Q: What does r²SCAN + SOC give for SrSnF4 (P4/nmm)?
A: The valence spin splitting is 0.00 meV, the valence spin splitting coefficient α is 0.00 eV Å, the conduction spin splitting is 0.00 meV and the conduction spin splitting coefficient α is 0.00 eV Å.

Q: What does r2SCAN meta-GGA give for Sc6C2PS3 (C2/m)?
A: The width of hyperbolic range is 0.00 eV and the mean interband ε2 from 800 to 2500 nm is 0.70.